rev-vdW-DF2 run on MoN(PF3) adsorbed on Mo/N-terminated β-Mo2N(001) (remark: a ligand is bound by another atom than usual) finished: closest P(ads)–Mo(surf) contact = 2.36 Å, Mo-F bond length of the adsorbed species = 2.28 Å